First-principles data

When iodine trifluoride (Cmc2$_{1}$) (strained +3% in shear between [001] and [010]) is calculated with rev-vdW-DF2, the average nearest-neighbour interatomic distance is 2.018 Å, the minimum first-shell coordination distance d$_{min}$ of F is 1.942 Å and the d$_{max}$ from F to its first coordination shell is 2.262 Å.
We ran GGA-PBE on nickel diarsenide (C2/c) (remark: without LO-TO splitting) and found that its highest-frequency Γ mode without LO–TO splitting is 309 cm^-1.
When PbSrHf$_{2}$O$_{6}$ (P4mm) is calculated with GGA-PBEsol (remark: without LO-TO splitting), the highest-frequency Γ mode without LO–TO splitting is 758 cm^-1.
When Mg2PtAg (P4/mmm) (+5.4% shear strain between [100] and [001]) is calculated with GGA-PBEsol (remark: doubtful), the E$_{strain}$ is 10.88 meV atom⁻¹.
We ran WC on wurtzite aluminum antimonide (P6$_{3}$mc) (strained +1.5% in shear between [1$\bar{1}$00] and [0001]) and found that its calculated min. direct gap is 0.910 eV. In the lab, unstrained AlSb (zincblende, F-43m) shows a smallest direct gap of 2.3 eV (295 K, critical point E0, electroreflectance).
When GaAlNSb (R3m) is calculated with PBE+D4, the calculated band gap is 0.00 eV.
When V$_{5}$Fe$_{3}$CoSb$_{4}$ (R3m) is calculated with GGA-PBE, the heat of formation is -0.11 eV per atom.
When ordered In$_{0.5}$Al$_{0.5}$N (P4/mmm) is calculated with GGA-PBEsol, the mean atomic volume is 10.7 Å^3/atom.